Computed values

Compound, Space group, System, Method, Remark, Result, measured
CdAlAsTe, "R3m, #160", -, r²SCAN, -, Debye characteristic temperature from elastic data 246.9 K, -
Zr3SiP, "Cmcm, #63", -, r²SCAN, -, DOS near EF (about ±0.2 eV) 0.672 states/eV per atom, -
sinoite (Si2N2O), -, +3.6% shear strain between [100] and [010], HSE06, -, me* 0.46 m_0, -
Ag5SbSe4, C2/m, -, PET-MAD-S 1.6 (machine-learned potential), -, mean atomic volume 22.4 Å³ per atom, -
Co2Ir2NiAg intermetallic, "Amm2, #38", -, PBEsol+DMFT, -, calculated band gap 0.00 eV, -
magnesium mercury manganese telluride (MgHgMn2Te4), "R3m, #160", -, r²SCAN, not the ground state, mean atomic volume 33.4 Å³ per atom, -
Hf2VSe4Te2, C2/m, -, PBEsol+DMFT, -, largest local d moment surviving at long times in the paramagnet 1.789 μB; max. d-shell μ_inst 2.336 μB; m*/m_band 2.669, -
CdGaSbS, "R3m, #160", -, OFR2, doubtful: the gap is so narrow that the bands may be inverted, me* 0.06 m_0, -
Al3Cu4 intermetallic, "I4/mmm, #139", -, AM05, -, calculated band gap 0.00 eV, "Al3Cu4 (monoclinic): band gap = 0 eV (metallic, no gap)"
lead aluminum oxide (Pb2Al2O5), "Immm, #71", -, MACE-MPA-0 (machine-learned potential), -, mean atomic volume 21.5 Å³ per atom, -
BaIn intermetallic, "P-1, #2", -, r²SCAN, -, DOS near EF (about ±0.2 eV) 0.692 states/eV per atom; Hill shear modulus 10.94 GPa; modulus of elasticity (Hill average) 28.47 GPa; Poisson's ratio νH in the Hill approximation 0.301; longitudinal sound speed in the polycrystalline material 2.660 km/s; isotropic aggregate VS 1.419 km/s, -
CrW3C2N2, P3m1, -, MACE-MPA-0 (machine-learned potential), -, second-order elastic constant C44 155.5 GPa; Poisson's ratio νH in the Hill approximation 0.310; longitudinal sound speed in the polycrystalline material 6.794 km/s; isotropic aggregate VS 3.564 km/s; Debye characteristic temperature from elastic data 555.0 K, -